| formula | case | method | remark | transition-state level, with the zero of energy at the separated reactants [eV] | ΔE‡ (from the adsorbed state) [eV] | shift of the transition-state energy by the inhibitor, inhibited less uninhibited surface, each at its best site [eV] |
|---|---|---|---|---|---|---|
| amorphous HfO2 film surface with an areal OH density of 6.7/nm² | reaction O-H* + HfCp(NMe2)3 → O-Hf(C5H5)(NMe2)2* + HNMe2 (HfCp(NMe2)3 = (cyclopentadienyl)tris(dimethylamido)hafnium) at a full inhibitor layer of butanethiol (bound by BuSH + OH* → C4H9S* + H2O; 3.3 per nm²), less one molecule per cell,, lateral cell area: 1.19 nm² | ωB97M-V//r2SCAN+rVV10 | not checked against measurements; an unconfirmed saddle; one patch of a glass that a learned potential made | -0.75 | 0.15 | 1.06 |